Computed values

* As2 Cd2 Se3 Sr4 (space group P-3m1), (01-13) surface: r2SCAN+rVV10 surface energy per unit area 0.5 J/m^2
* calcium rhodium germanide (CaRhGe3) (space group Pm-3n): GGA-PBEsol formation energy per atom -0.6 eV per atom
* Ge5 P6 Sn2 Zn3 (space group I-43m): r2SCAN+rVV10 formation energy per atom -0.2 eV per atom
* strontium hafnium nitride (Sr4Hf5N9) (space group P21/m): r2SCAN meta-GGA total magnetic moment per atom 0.0 μB/atom